Simulation summary

Compound	Symmetry	Case	Method	Remark	Result
interstitial H in amorphous In-Ga oxide (In:Ga = 2:1)	-	mean over samples	HSE06 + transition-state theory with r2SCAN prefactors	a learned potential made the glass; the activation energy is too high, to judge by measurements	log10 of the defect's diffusivity in cm²/s (charge +1, at 100 °C) -18.9; log10 of the defect's diffusivity in cm²/s (charge +1, at 200 °C) -15.2; log10 of the defect's diffusivity in cm²/s (charge +1, at 300 °C) -12.8; log10 of the defect's diffusivity in cm²/s (charge +1, at 400 °C) -11.1
gas-phase dissociation HiPr-amd → (CH3)2CHNHC(CH3)NC(CH3)2 + H	-	parent molecule: N,N'-diisopropylacetamidine	r2SCAN-D4//ωB97X-D3(BJ)	not checked against measurements	bond dissociation energy at 0 K 3.41 eV
bare TiN(100)	-	C atom (bonded to 2 H and 2 C; 3.2 Å above the adsorbate-free surface's top heavy atom) of intact adsorbed butanal, coverage 0.86 per nm²	r2SCAN on r2SCAN+rVV10 geometries	the hole is probably overscreened in this small cell	Bader charge of C (with the core hole, counting its charge) -1.04 e; adsorbate's gain of Bader electrons with the core hole (which overstates the charge transfer) 0.47
Rh(111) with adsorbed Rh(CH$_{2}$CHCH$_{2}$)(CO)$_{2}$	-	-	rev-vdW-DF2	-	shortest bond from adsorbate Rh to surface Rh 2.55 Å; shortest bond from adsorbate C to surface Rh 1.91 Å; longest Rh-C bond length within the adsorbate 2.18 Å; C-C bond length within the adsorbate 1.41 Å; C-O bond length within the adsorbate 1.18 Å
gaseous InCl2	-	name: indium dichloride	ωB97M-V//ωB97X-D3(BJ)	-	In 5s share of the extra electron's orbital in the relaxed anion 46 %; Cl 3p share of the extra electron's orbital in the relaxed anion 37 %; In 5p share of the extra electron's orbital in the relaxed anion 14 %; root-mean-square radius of the extra electron's orbital in the relaxed anion 2.2 Å
Zr$_{2}$Al$_{2}$O$_{7}$ in the amorphous state	-	reaction Zr-O + H2O → Zr-OH + H-O of one molecule with one Zr-O bond, at a representative 2.28 Å Zr–O bond, with the attacked Zr coordinated by 8 O, and the leaving O by 2 Al and 2 Zr at 99°, 102° and 135° to that bond	transition-state theory on r2SCAN+rVV10	not checked against measurements; a learned potential made the glass; other bonds change too; the search is unsure in glasses with a metal; the highest of 2 saddles; rough, as the saddle's unstable mode wasn't resolved; the attacked bond doesn't fully break; a higher saddle may lie on the way; no tunnelling or back reaction	log10 of the rate constant in s⁻¹ (once the molecule is beside the bond, 400 °C) 10.7; log10 of the rate per bond in s⁻¹ (in equilibrium with the gas at 1 bar, 400 °C) -12.2; log10 of the rate constant in s⁻¹ (once the molecule is beside the bond, 900 °C) 11.6; log10 of the rate per bond in s⁻¹ (in equilibrium with the gas at 1 bar, 900 °C) -5.3
cation-codoped polar orthorhombic ZrO$_{2}$ containing Y (3.12% of cation sites) and Nb (3.12% of cation sites)	-	0 GPa, one Zr$_{30}$YNbO$_{64}$ quasirandom supercell, spatially uniform +P to −P switching, tetragonal pathway	DFT (r2SCAN)	the same calculation in r2SCAN+rVV10 missed its lab check; real films switch at far lower fields	intrinsic coercive field from the path's steepest slope (forward) 9.4 MV/cm; intrinsic coercive field from the path's steepest slope (backward) 9.3 MV/cm
(010) 180° DW in polar Pca21-phase ZrO$_{2}$	-	tetragonal pattern retained, polar layers in registry, +2% biaxial strain perpendicular to the polar axis	HSE06 on r2SCAN+rVV10 geometries	not checked against measurements	calculated band gap (of a single domain, on the supercell's k-mesh) 5.53 eV; calculated band gap (with the walls, on the supercell's k-mesh) 5.43 eV; valence band edge relative to a single domain's 0.11 eV; conduction band edge relative to a single domain's 0.01 eV
uncovered W(110) compared with a SiOCH surrogate, methylated amorphous SiO$_{2}$ carrying 2.8 Si-bound CH$_{3}$ and 1.4 OH per nm²	-	initial uptake of tetrakis(dimethylamido)hafnium after the inhibitor bis(dimethylamino)dimethylsilane (100 Pa; a full layer wherever it stays), p$_{precursor}$ = 10 Pa	transition-state theory on rev-vdW-DF2//r2SCAN+rVV10 (no better than guessing on published processes)	this method missed its lab check on sticking probabilities; first steps on ideal surfaces, not a film's selectivity; one patch of a glass that a learned potential made; the slab may have a lower form; this approach missed its lab check on selectivity; uptake on SiOCH is rough; uptake on W(110) may be too high	log10 of the uptake rate on W(110) over that on SiOCH (150 °C) -13.7; log10 of the uptake rate on W(110) over that on SiOCH (250 °C) -11.4; log10 of the uptake rate on W(110) over that on SiOCH (350 °C) -9.8
As-substituted 2H-WS$_{2}$ (P63/mmc, 1% of S replaced, N_As = 3.7×10²⁰ cm⁻³)	-	layered bulk, periodic dopants (q = 0), undoped r2SCAN+rVV10 cell, w/o SOC	r2SCAN on r2SCAN+rVV10 geometries	not checked against measurements	number of free holes per dopant 1
gaseous Se(CF3)	-	name: (trifluoromethyl)selenium	PBE0-D3(BJ)//ωB97X-D3(BJ)	not checked against measurements	vertical ionization energy 10.14 eV; adiabatic ionization energy 9.88 eV; vertical electron affinity 2.69 eV; adiabatic electron affinity 2.85 eV; anion vertical detachment energy 3.04 eV
an isolated pair of neutral S and Ga atoms	-	lowest electronic state found, head-on collision, by centre-of-mass energy	scalar-relativistic r2SCAN	not checked against measurements	distance of closest approach (at 1000 eV) 0.495 Å; distance of closest approach (at 3000 eV) 0.3283 Å
two-atom system of uncharged K and Au in free space	-	lowest-lying state found, classical elastic scattering, repulsive part of the interaction, vs. relative kinetic energy	scalar-relativistic MP2	not checked against measurements	momentum-transfer cross section (at 100 eV) 4.40 Å²; momentum-transfer cross section (at 300 eV) 2.75 Å²; momentum-transfer cross section (at 1000 eV) 1.52 Å²
amine-functionalized monoclinic HfO$_{2}$(001) bearing 3.8 bridging NH$_{2}$ and 3.8 bridging OH groups per square nanometer	-	O atom (bonded to H and C; donating an H bond to O) of intact adsorbed acetic acid, adsorbed at an areal density of 0.95/nm²	r2SCAN ΔSCF on r2SCAN+rVV10 geometries	its lab check passed, but had no case like this; the surface is metastable, as it has a lower form; at best metastable, as a reacted form is lower; a bond of the surface opens	core-level O 1s binding energy (from the vacuum level of the adsorbate-free surface, calibrated to one measured line) 537.31 eV; core-level O 1s binding-energy shift (relative to the substrate's own line) 2.60 eV; initial-state part of the O 1s shift (relative to the substrate's own line) 0.91 eV; final-state (screening) part of the O 1s shift (relative to the substrate's own line) 1.69 eV
reaction Ta((CH3)3CNH)N* → Ta((CH3)3CN)N* + H* on N-terminated ε-TaN(10-11)	-	-	optB88-vdW//rev-vdW-DF2	this method puts whole depositions too far uphill	reaction energy (each species adsorbed separately) -0.84 eV
Mo((CH3)3CN)(N(CH3)2) adsorbed on Mo/N-terminated β-Mo2N(001)	-	-	optB88-vdW//rev-vdW-DF2	the same calculation in rev-vdW-DF2 missed its lab check; the program warned about an electronic state	formation energy (against Mo(s), CH4(g), NH3(g) and H2(g)) 2.46 eV
Ta	Im-3m	in shear on (123) along [11-1], other stresses relaxed	DFT (r2SCAN)	-	strain normal to the plane (at 11.4% shear strain) -1.0 %; strain normal to the plane (at 12.2% shear strain) -1.2 %; strain normal to the plane (at 14% shear strain) -1.3 %; strain normal to the plane (at 17.5% shear strain) -1.0 %; strain normal to the plane (at 21% shear strain) -0.3 %; strain normal to the plane (at 23% shear strain) 0.3 %
the gas-phase dissociative ionization e⁻ + GeO(OH)2 → Ge(OH)2⁺ + O + 2 e⁻	-	-	CCSD(T)//ωB97X-D3(BJ)	not checked against measurements	thermochemical threshold energy at 0 K 13.37 eV
the aqueous equilibrium [RhCl(H2O)5]²⁺ + Cl⁻ ⇌ [RhCl2(H2O)4]⁺ + H2O	-	-	ωB97M-V/SMD//B3LYP-D4 with 12 explicit outer waters	this method missed its lab check; the method's mean absolute error on like measurements is 1.8 log units	log10 of the binding constant at 25 °C 1.9; standard Gibbs energy of reaction at 25 °C -10.6 kJ/mol
a-In-Ga-Zn-O (In:Ga:Zn = 5:1:3) containing an H_i defect	-	sample #4, 168 atoms	r2SCAN + transition-state theory	a learned potential made the glass; the activation energy is too high, to judge by measurements	activation energy of the defect's diffusivity (charge +1, 100 to 400 °C) 1.28 eV; log10 of the diffusivity's Arrhenius prefactor in cm²/s (charge +1, 100 to 400 °C) -2.3
transition state of the gas-phase reaction Ru(C2H5)Cp(CO)2 + Si(OH)(OSiH3)3 → RuCp(OH)(CO)2 + Si(OSiH3)3(CH2CH3)	-	singlet path; second reactant: a molecular model of a lone silanol; surface modeled: silica	ωB97X-D3(BJ)	-	magnitude of the imaginary frequency 160 cm-1; total Hirshfeld charge on the first reactant's atoms 0.53 e
In-Ga-Zn oxide (amorphous, 4:2:3 metal atomic ratio)	-	O atom (of a hydroxyl; neighbours Zn at 2.12 Å (which has 5 O), In at 2.24 Å (6 O), In at 2.31 Å (6 O); H at 0.996 Å; 1.0 Å from the defect) at interstitial H (charge -1; as a hydroxyl; nearest metals In at 2.3 Å, In at 2.5 Å, Zn at 2.5 Å, In at 2.6 Å and In at 2.8 Å)	HSE06 ΔSCF on r2SCAN geometries	a learned potential made the glass; metals trap two of the electrons, and in HSE06 such forms are almost never as stable as charge +1; without the cell's charged background, about 0.2 eV higher per unit of positive charge	core-level O 1s binding-energy shift (relative to its element's mean in the defect-free film) 1.01 eV
noncrystalline SiO$_{2}$ with a surface Si-CH$_{3}$ concentration of 4.1 per nm²	-	reaction SiMe3(NMe2) → SiMe3* + NMe2* (opening one of the surface's Si-O bonds; SiMe3(NMe2) = (dimethylamino)trimethylsilane), supercell area of 1.45 nm²	r2SCAN+rVV10	not checked against measurements; may include the release of crowding strain; one patch of a glass that a learned potential made; the slab may have a lower form	reaction energy (from the separated reactants to the adsorbed products) 0.86 eV
a shorted capacitor of polar (Pca21) Hf0.5Zr0.5O2 (001) between W(110) electrodes	-	8 cation planes thick, ordered alloy, bcc W strained to fit the film, abrupt single-domain model, polarization counted from cubic fluorite, at the interface that the polarization points toward	r2SCAN+rVV10	not checked against measurements	distance from the film's outermost cations to the electrode's first plane 2.55 Å; buckling of the electrode's first plane 0.33 Å; Bader charge of the nearer half of the electrode -0.10 e/nm²; mean Bader charge of the film's outermost O -1.26 e; greatest height of the film's O beyond its outermost cations 0.90 Å
amorphous ternary oxide containing indium and gallium in a mole ratio of 3 to 1	-	O atom (neighbours Ga at 1.82 Å (which has 4 O), Ga at 1.91 Å (5 O), In at 2.15 Å (6 O)), no defects, quench #4, broadening = 1 eV, energy calibrated to expt. ZnO peak	r2SCAN with half a core hole	such values missed their lab check; a learned potential made the glass	onset of the O K-edge absorption (where the cross-section reaches 0.25 Mb) 532.55 eV; centroid of the O K-edge absorption (over 528 to 548 eV) 539.15 eV; peak energy of the O K-edge absorption (1st of 3 peaks) 534.8 eV; peak energy of the O K-edge absorption (2nd of 3 peaks) 537.7 eV; peak energy of the O K-edge absorption (3rd of 3 peaks) 540.5 eV
CH2NH adsorbed on Al-terminated θ-CuAl2(001)	-	-	rev-vdW-DF2	-	shortest bond from adsorbate C to surface Al 2.03 Å; shortest bond from adsorbate N to surface Al 1.97 Å; C-H bond length within the adsorbate 1.10 Å; C-N bond length within the adsorbate 1.51 Å; N-H bond length within the adsorbate 1.03 Å
reactant complex (RC) for the addition reaction MoO$_{2}$I$_{2}$ + H$_{2}$O → MoO(OH)$_{2}$I$_{2}$ in the gas phase	-	in the singlet electronic state	r2SCAN-D4//ωB97X-D3(BJ)	not checked against measurements	enthalpy at 298 K relative to the separated reactants -27.6 kJ/mol
gas-phase dissociative ionization e⁻ + ZrCl3(acac) → ZrCl3⁺ + acac + 2 e⁻	-	acac: acetylacetonato	PBE0-D3(BJ)//ωB97X-D3(BJ)	not checked against measurements	thermochemical threshold energy at 0 K 12.88 eV
nitrogen substituting for oxygen in amorphous indium gallium zinc oxide (In:Ga:Zn = 3:2:1)	-	O site, d(O–Ga) = 1.98, 2.11 Å and d(O–In) = 2.12, 2.19 Å in the pristine structure	HSE06 (relaxed in HSE06)	a learned potential made the glass; not checked against measurements, and a related check on crystals missed; one site in one model	reaction energy of filling the O vacancy (negative if favourable) (from ½N2, charge 0 when empty and -1 when filled, Fermi level at the conduction band minimum) 0.38 eV
Al$_{7}$BN$_{8}$	Cm, monoclinic	gallium on the boron site, chemically ordered alloy	DFT (r2SCAN)	may be far off, from a poor partition	Bader charge of the Ga atom (defect charge 0) 1.67 e
half-monolayer (2×1) phase of O in triply coordinated sites on Mo(110)	-	C atom (in C4H9S; bonded to 2 H and 2 C; one of 2 alike) of reacted BuSH (split into C4H9S (on Mo) and H (on Mo)), adsorbed at an areal density of 0.89/nm²	r2SCAN on r2SCAN+rVV10 geometries	other products may be lower	Bader charge of C (ground state) 0.04 e; range of the initial-state C 1s shifts over the like atoms (highest less lowest) 0.32 eV
gas-phase reaction Al(CH3)3 + cyclo[NHSiH2NHSiH2] → Al(NHSiH2NHSiH2CH3)(CH3)2	-	second reactant: a molecular model of a silazane ring of two Si; surface modeled: silicon nitride	ωB97M-V//ωB97X-D3(BJ)	not checked against measurements; a structure keeps a stray imaginary mode	activation enthalpy at 298 K (from separated reactants, singlet path) -30.9 kJ/mol